Q: What does HSE give for the Lu_Hf-In_Hf associate in monoclinic hafnium oxide in P2_1/c (charge -1, spin 1/2, about C1 symmetry) (remark: this charge is never the stable one)?
A: The total spin-up minus spin-down population of the Hf atoms is -0.02 electrons, the total spin-up minus spin-down population of the In atoms is 0.00 electrons, the total spin-up minus spin-down population of the Lu atoms is 0.00 electrons and the total spin-up minus spin-down population of the O atoms is 1.02 electrons.